Q: What does HSE give for In5FeY3 in P-62m (remark: not the ground state; doubtful)?
A: The volume per atom is 24.3 Å^3/atom.

Q: What does r²SCAN give for ZrSr5BaO8 in Immm?
A: The volume per atom is 18.1 Å^3/atom.

Q: What does r²SCAN give for Au2MnCd in Fm-3m?
A: The volume per atom is 17.8 Å^3/atom.

Q: What does vdW-DF-cx give for TeAsBr in P3m1?
A: The volume per atom is 28.1 Å^3/atom.

Q: What does r²SCAN give for NiPt6In in P4/mmm (+2% biaxial strain in the (100) plane)?
A: The volume per atom is 15.4 Å^3/atom.

Task: estimate the HSE06+D3 result for InSb3S2Te4 in Pm (-2% biaxial strain in the (001) plane).
Answer: volume per atom 29.6 Å^3/atom

Task: estimate the SG4 result for W4Ta3Hf in P4/mmm.
Answer: volume per atom 16.9 Å^3/atom

Q: What does r²SCAN give for ordered PbMg3Se2Te1.5S0.5 in Fmm2 ((001) plane strained biaxially by -2%)?
A: The volume per atom is 30.8 Å^3/atom.